Computed values

Formula, Space group, System, Theory, Result
Ni20Be3B6, Fm-3m, -, r2SCAN, volume 9.3 Å³ per atom
BiSiS3, P21/c, -, r²SCAN+rVV10, theoretical E_gap 1.73 eV
La4Ni3O12, R-3, no spin, r²SCAN+U, volume 11.3 Å³ per atom
CeMnAsO, P4/nmm, -, r2SCAN, density ρ 6.46 g/cm³; E_hull (compound itself excluded from the hull) -130 meV per atom; cohesive energy (E_coh) 5.36 eV/atom
RbC2N3, R3, NM calculation, r2SCAN, shear elastic modulus 31 GPa; Young modulus 79 GPa
TiFeAl, Cmcm, -, PBE, density ρ 5.12 g/cm³; E_hull (compound itself excluded from the hull) 64 meV per atom; cohesive energy (E_coh) 4.92 eV/atom; N(E_F) 0.95 per eV per atom
Os2NbAl, Fm-3m, -, r2SCAN, net magnetization 0.00 μ_B/atom
MgMn2O4, I4_1/a, -, r²SCAN+U, ΔH_f -2.32 eV/atom